We ran r²SCAN+U on MgMnFeF6 (space group C2/m) and found that its net magnetic moment is 0.6 μB per atom. When CaCrF6 (space group R-3) is calculated with r²SCAN+U, the density is 2.99 g/cm³ and the energy above competing phases is -31 meV/atom. We ran r²SCAN on Y2MgNi3Sb3 (space group P3m1) and found that its net magnetic moment is 0.0 μB per atom. We ran r²SCAN on ordered W0.75Mo0.25B (space group Pmm2) and found that its shear modulus is 207.3 GPa and its Young's modulus is 520 GPa. We ran r²SCAN on LuSc(BO3)2 (space group R-3) and found that its density is 5.28 g/cm³, its energy above competing phases is 4 meV/atom and its cohesive energy is 7.08 eV/atom. When K2NiCl6 (space group P63mc) is calculated with r²SCAN+rVV10, the net magnetic moment is 0.0 μB per atom. When NaPrMn2O6 (space group R32) is calculated with r²SCAN, the density is 5.89 g/cm³ and the energy above competing phases is 5 meV/atom. When a (210)-oriented cubic antiperovskite Mn3CuN surface is calculated with r²SCAN, the surface energy is 1.8 J/m². We ran r²SCAN+D4 on (C4H6O2)(Cl2) (space group P-1) and found that its net magnetic moment is 0.0 μB per atom. We ran r²SCAN on LaY2Ge6 (space group Immm) and found that its formation energy is -0.7 eV per atom. We ran r²SCAN on CrRuAs (space group Pnma) and found that its volume is 15 Å³ per atom. We ran HSE on KPbIO6 (space group P312) and found that its calculated band gap is 3.1 eV.